Computed values

With r2SCAN+U, we obtain for BaCo2F6 [P-31m] a N_V (300 K) of 1.4e+21 per cm³, an energy separation to the next valence band of the same spin of 0.00 eV and an energy separation between the spin-up and spin-down valence-band maxima of 0.69 eV.
Calculations on K5AmO6 [C2/m] with DFT-r2SCAN yield a N_V (300 K) of 4.5e+20 per cm³, an energy separation to the next valence band of the same spin of 0.83 eV and an energy separation between the spin-up and spin-down valence-band maxima of 1.02 eV.
Calculations on Cs2LiCr3F12 [R-3m] with r2SCAN+U yield a N_V (300 K) of 2.1e+21 per cm³, an energy separation to the next valence band of the same spin of 0.00 eV and an energy separation between the spin-up and spin-down valence-band maxima of 1.89 eV.
With DFT-r2SCAN, we obtain for CuSe3O9 [Cc] a N_V (300 K) of 6.5e+20 per cm³, an energy separation to the next valence band of the same spin of 0.00 eV and an energy separation between the spin-up and spin-down valence-band maxima of 0.27 eV.
With r2SCAN+rVV10, we obtain for CsKPuCl6 [P-31c] a N_V (300 K) of 4.6e+20 per cm³, an energy separation to the next valence band of the same spin of 0.00 eV and an energy separation between the spin-up and spin-down valence-band maxima of 0.75 eV.
Calculations on RbAgNpCl6 [P-31c] with r2SCAN+rVV10 yield a N_V (300 K) of 4.4e+20 per cm³, an energy separation to the next valence band of the same spin of 0.00 eV and an energy separation between the spin-up and spin-down valence-band maxima of 0.21 eV.
Calculations on Na2CaNpBr8 [P2/m] with r2SCAN+rVV10 yield a N_V (300 K) of 1.5e+20 per cm³, an energy separation to the next valence band of the same spin of 0.07 eV and an energy separation between the spin-up and spin-down valence-band maxima of 0.06 eV.
Calculations on Ca3MnBr2Cl6 [C2/m] with r2SCAN+U+rVV10 yield a N_V (300 K) of 6.9e+20 per cm³, an energy separation to the next valence band of the same spin of 0.14 eV and an energy separation between the spin-up and spin-down valence-band maxima of 0.47 eV.
Calculations on NaV(SO4)2 [R-3] with r2SCAN+U yield a N_V (300 K) of 6.5e+20 per cm³, an energy separation to the next valence band of the same spin of 0.12 eV and an energy separation between the spin-up and spin-down valence-band maxima of 1.45 eV.
With r2SCAN+U, we obtain for vanadium fluorophosphate [C2/c] a N_V (300 K) of 2.7e+21 per cm³, an energy separation to the next valence band of the same spin of 0.00 eV and an energy separation between the spin-up and spin-down valence-band maxima of 0.86 eV.
With DFT-r2SCAN, we obtain for Ag2UV2Se6 [C2/m] a N_V (300 K) of 8.3e+19 per cm³, an energy separation to the next valence band of the same spin of 0.23 eV and an energy separation between the spin-up and spin-down valence-band maxima of 0.49 eV.
Calculations on CeCu2NpO2S2 [P4mm] with DFT-r2SCAN yield a N_V (300 K) of 1e+21 per cm³, an energy separation to the next valence band of the same spin of 0.17 eV and an energy separation between the spin-up and spin-down valence-band maxima of 1.34 eV.
Calculations on Rb2Pu(BO3)2 [R-3m] with DFT-r2SCAN yield a N_V (300 K) of 1.4e+20 per cm³, an energy separation to the next valence band of the same spin of 0.29 eV and an energy separation between the spin-up and spin-down valence-band maxima of 0.91 eV.
Calculations on HgMnTeO6 [P312] with r2SCAN+U yield a N_V (300 K) of 1e+20 per cm³, an energy separation to the next valence band of the same spin of 0.17 eV and an energy separation between the spin-up and spin-down valence-band maxima of 0.05 eV.
With r2SCAN+U+rVV10, we obtain for Cr3SBr4Cl3 [P3m1] a N_V (300 K) of 2.9e+20 per cm³, an energy separation to the next valence band of the same spin of 0.00 eV and an energy separation between the spin-up and spin-down valence-band maxima of 0.27 eV.
Calculations on EuYAgTe3 [Cmcm] with r2SCAN+rVV10 yield a N_V (300 K) of 1.3e+21 per cm³, an energy separation to the next valence band of the same spin of 0.00 eV and an energy separation between the spin-up and spin-down valence-band maxima of 0.70 eV.
With r2SCAN+U, we obtain for CaMn2(P2O7)2 [P1] a N_V (300 K) of 2.8e+20 per cm³, an energy separation to the next valence band of the same spin of 0.17 eV and an energy separation between the spin-up and spin-down valence-band maxima of 0.04 eV.
Calculations on MgTaF6 [C2/m] with DFT-r2SCAN yield a N_V (300 K) of 1.2e+21 per cm³.
With r2SCAN+U, we obtain for Li2CrVO4 [P2/m] a N_V (300 K) of 9e+19 per cm³, an energy separation to the next valence band of the same spin of 0.19 eV and an energy separation between the spin-up and spin-down valence-band maxima of 0.72 eV.
With r2SCAN+rVV10, we obtain for Rb2KGdCl6 [Fm-3m] a N_V (300 K) of 8.4e+20 per cm³, an energy separation to the next valence band of the same spin of 0.00 eV and an energy separation between the spin-up and spin-down valence-band maxima of 0.00 eV.
Calculations on PuHBr4 [P-1] with r2SCAN+rVV10 yield a N_V (300 K) of 1.7e+21 per cm³, an energy separation to the next valence band of the same spin of 0.00 eV and an energy separation between the spin-up and spin-down valence-band maxima of 1.71 eV.
Calculations on Ba6CmO8 [Fm-3m] with DFT-r2SCAN yield a N_V (300 K) of 4.4e+20 per cm³, an energy separation to the next valence band of the same spin of 0.00 eV and an energy separation between the spin-up and spin-down valence-band maxima of 0.73 eV.
Calculations on Co5MnSe8 [F-43m] with DFT-r2SCAN yield a N_V (300 K) of 3.1e+20 per cm³, an energy separation to the next valence band of the same spin of 0.00 eV and an energy separation between the spin-up and spin-down valence-band maxima of 0.20 eV.
Calculations on Sr2Cr(CO3)F5 [P21/c] with r2SCAN+U yield a N_V (300 K) of 1.5e+21 per cm³, an energy separation to the next valence band of the same spin of 0.00 eV and an energy separation between the spin-up and spin-down valence-band maxima of 0.27 eV.
With DFT-r2SCAN, we obtain for NaSr2PuO6 [P21/c] a N_V (300 K) of 3e+20 per cm³, an energy separation to the next valence band of the same spin of 0.00 eV and an energy separation between the spin-up and spin-down valence-band maxima of 0.12 eV.
With r2SCAN+rVV10, we obtain for Pa2IBr8 [C2/m] a N_V (300 K) of 8.1e+20 per cm³, an energy separation to the next valence band of the same spin of 1.76 eV and an energy separation between the spin-up and spin-down valence-band maxima of 1.80 eV.
With r2SCAN+U, we obtain for CrGeRuO6 [P42nm] a N_V (300 K) of 2.7e+20 per cm³, an energy separation to the next valence band of the same spin of 0.00 eV and an energy separation between the spin-up and spin-down valence-band maxima of 0.15 eV.
With r2SCAN+U, we obtain for KWO(P2O7) [P21/c] a N_V (300 K) of 5.4e+20 per cm³, an energy separation to the next valence band of the same spin of 0.00 eV and an energy separation between the spin-up and spin-down valence-band maxima of 1.88 eV.
Calculations on KEuPdO3 [C2/m] with DFT-r2SCAN yield a N_V (300 K) of 3.2e+20 per cm³, an energy separation to the next valence band of the same spin of 0.02 eV and an energy separation between the spin-up and spin-down valence-band maxima of 0.04 eV.
With r2SCAN+U, we obtain for MgGa2VO6 [P1] a N_V (300 K) of 6.8e+20 per cm³, an energy separation to the next valence band of the same spin of 1.31 eV and an energy separation between the spin-up and spin-down valence-band maxima of 1.39 eV.
Calculations on Na2UNp2Se6 [C2/m] with r2SCAN+rVV10 yield a N_V (300 K) of 2.9e+19 per cm³, an energy separation to the next valence band of the same spin of 0.42 eV and an energy separation between the spin-up and spin-down valence-band maxima of 1.73 eV.
With DFT-r2SCAN, we obtain for YbNbO4 [C2/c] a N_V (300 K) of 1.3e+20 per cm³, an energy separation to the next valence band of the same spin of 0.01 eV and an energy separation between the spin-up and spin-down valence-band maxima of 0.27 eV.